First-principles data

1. Nb5Ag3 in C2/m: LAK (remark: doubtful: it includes the strain energy of another functional's geometry) formation energy 0.4 eV per atom
2. cubic NbRh2Zn in Fm-3m, #225: AM05 (remark: doubtful: it includes the strain energy of another functional's geometry) formation energy -0.5 eV per atom
3. tetragonal Ti4O5 in I4/m, #87, +2% biaxial strain in the (100) plane: PBEsol+DMFT largest lasting moment of a d shell in the paramagnet 0.225 μB, largest instantaneous moment of a d shell 1.447 μB, mass enhancement of the quasiparticles 1.378
4. Au2AgSb in P4/mmm: MVS density of states within about 0.2 eV of the Fermi level 0.356 states/eV per atom